First-principles data

With DFT-HSE06, we obtain for Sr replacing Nb in A15 Nb3Pt (1 in 24) a substitution energy of 3.40 eV.
Calculations on O replacing Se in pyrite-type palladium diselenide (1 in 16) with BEEF-vdW yield a substitution energy of -0.08 eV.
With PET-OMat-S (machine-learned potential), we obtain for Li replacing Zn in AgSi2SrZn (I-4m2) (1 in 5) a substitution energy of -0.34 eV.
With PET-MAD-S 1.6 (machine-learned potential), we obtain for In replacing Hg in AgGaHg2Se4 (I-42m) (1 in 8) a substitution energy of -0.91 eV.
With rev-vdW-DF2, we obtain for Fe replacing Au in A15 AuV3 (1 in 8) (remark: doubtful: it includes the strain energy of another functional's geometry) a substitution energy of -0.64 eV.
Calculations on Li replacing Cu in Au3Cu2 (I4/mmm) (1 in 10) with DFT-r2SCAN yield a substitution energy of -1.08 eV.
With WC, we obtain for Cr replacing Al in beta1-AlCu3 (1 in 8) (remark: doubtful: it includes the strain energy of another functional's geometry) a substitution energy of 1.70 eV.
Calculations on Zn substituting for Ag in AgCd2InSe4 (I-42m) (1 in 4) with mBEEF (remark: doubtful: it includes the strain energy of another functional's geometry) yield a substitution energy of 0.14 eV.
With PET-MAD-S 1.6 (machine-learned potential), we obtain for S substituting for Te (site 1 of 3) in ZrTe3 (P21/m) (1 in 24) (remark: doubtful: it includes the strain energy of another functional's geometry) a substitution energy of -0.64 eV.
With PET-MAD-S 1.6 (machine-learned potential), we obtain for La substituting for Sc (site 2 of 2) in Sc2S3 (Fddd) (1 in 16) a substitution energy of 0.04 eV.
Calculations on Au replacing Co (site 1 of 2) in Al4Co2CuRu (P4/mmm) (1 in 8) with OFR2 (remark: doubtful: it includes the strain energy of another functional's geometry) yield a substitution energy of 0.70 eV.
Calculations on Te substituting for I (site 2 of 4) in RaI4 (P-1) (1 in 24) with DFT-PBEsol yield a substitution energy of 1.69 eV.
With DFT-PBEsol, we obtain for Ru substituting for Ti in beta-Ti3Au (Pm-3n) (1 in 24) a substitution energy of -0.44 eV.
Calculations on Rb replacing Ra (5-fold site) in Bi2CaRa2 (Cc) (1 in 12) with DFT-HSE06 (remark: doubtful: it includes the strain energy of another functional's geometry) yield a substitution energy of 1.94 eV.
With DFT-r2SCAN, we obtain for Mn replacing Cr (site 1 of 2) in chrome carbide (Cr3C2) (Cmcm) (1 in 18) a substitution energy of 0.27 eV.
With DFT (LDA), we obtain for Cd replacing In (4-fold site) in In5S8 (I-4m2) (1 in 10) (remark: doubtful: it includes the strain energy of another functional's geometry) a substitution energy of 1.12 eV.
With DFT-r2SCAN, we obtain for Fe replacing vanadium (10-fold site) in O7SrV3 (Pmmn) (1 in 12) a substitution energy of 4.00 eV.
With DFT (LDA), we obtain for Ga replacing In (6-fold site) in brownmillerite barium indate (1 in 8) (remark: doubtful: it includes the strain energy of another functional's geometry) a substitution energy of -0.43 eV.
With rMS-RPBEl, we obtain for Hf substituting for Zr (site 2 of 2) in Zr3V2C5 (R-3m) (1 in 12) (remark: doubtful: it includes the strain energy of another functional's geometry) a substitution energy of -0.30 eV.
With r²SCAN+rVV10, we obtain for O replacing N (next to 2 Nb, 1 Ti and 3 W) in N4NbTiW2 (Amm2) (1 in 12) a substitution energy of -0.03 eV.
With DFT (LDA), we obtain for Cd replacing Zn in Mg2Sb2Zn (P3m1) (1 in 9) (remark: doubtful: it includes the strain energy of another functional's geometry) a substitution energy of -0.14 eV.
Calculations on Cd replacing Al in AlIr4La2Sn3 (P-4m2) (1 in 4) with DFT-HSE06 yield a substitution energy of 1.29 eV.
Calculations on Pb substituting for Sn in La3Sn4Bi (I4/mcm) (1 in 16) with DFT-PBEsol yield a substitution energy of 0.33 eV.
With optB88-vdW, we obtain for Sn replacing Ti (3-fold site) in C5Ti8 (R-3m) (1 in 16) (remark: doubtful: it includes the strain energy of another functional's geometry) a substitution energy of 2.55 eV.
Calculations on Cu replacing Sn in Hg3Se4Sn (I-42m) (1 in 4) with PET-MAD-S 1.6 (machine-learned potential) yield a substitution energy of -0.84 eV.
Calculations on Hf replacing Ti (site 1 of 3) in Fe4RuTi5 (P4/mmm) (1 in 20) with DFT-r2SCAN yield a substitution energy of 0.44 eV.
With MACE-MPA-0 (machine-learned potential), we obtain for Pt replacing Au in Au2MnPd9 (P4/mmm) (1 in 8) a substitution energy of 0.14 eV.
Calculations on Al replacing Pt (12-fold site) in PPt3Sr (C2/m) (1 in 18) with SevenNet-0 (machine-learned potential) yield a substitution energy of -0.88 eV.
With r²SCAN+SOC, we obtain for Ru replacing Mo in molybdenum monoboride (MoB) (C2/c) (1 in 14) a substitution energy of 0.90 eV.
Calculations on Cu replacing Ta in orthorhombic lanthanum tantalate (1 in 4) with optB86b-vdW (remark: doubtful: it includes the strain energy of another functional's geometry) yield a substitution energy of 11.57 eV.
Calculations on In replacing Hf (next to 2 S, 2 Se and 2 Te) in Hf2S2SeTe (Pm) (1 in 8) with r²SCAN+D3(BJ) yield a substitution energy of 3.46 eV.
With PET-OMat-S (machine-learned potential), we obtain for Mn replacing Ru in Al2La5Ru3 (I2_13) (1 in 12) a substitution energy of 1.37 eV.